low-density a-InGaZnO₄ (ρ = 5.24 g/cm³), Zn atom (neighbours O at 1.97, 1.99, 2.02 and 2.09 Å; nearest metal Ga at 2.92 Å; 3.9 Å from the defect) at an O vacancy (charge +1; the missing O was bonded to 1 In, 1 Ga and 1 Zn; nearest metals Ga at 1.6 Å, Zn at 2.4 Å, In at 3.3 Å, Zn at 3.3 Å and Zn at 3.4 Å) by r2SCAN (remark: a learned potential made the glass; this form is never the stable one in HSE06) => integrated s spin density within the atom's PAW sphere 0.004 electrons, spin-up minus spin-down p occupancy of the atom's PAW sphere 0.000 electrons, on-site d spin population (PAW sphere) 0.003 electrons